| Formula | System | Theory | Intrinsic atomic orbital charge on the central Ga [e] | Intrinsic atomic orbital charge on the leaving P [e] |
|---|---|---|---|---|
| second transition state for cleavage of the Ga–P bond in the GaP cluster model Ga(OH)2(H2O)-PH2 by OH⁻ in water | 1 further explicit water, etchant at 1 mol/L, hydrolysis; at this point: H transfer | ωB97M-V/SMD//B3LYP-D4 | 1.37 | -0.55 |